* Ar at a Σ = 7 (321)[-111] symmetric tilt boundary in BCC Mo, area per solute atom of 0.93 nm²: DFT (r2SCAN) (remark: this method missed its lab check) segregation energy from a substitutional site in bulk Mo (negative if bound) (most stable site) -2.19 eV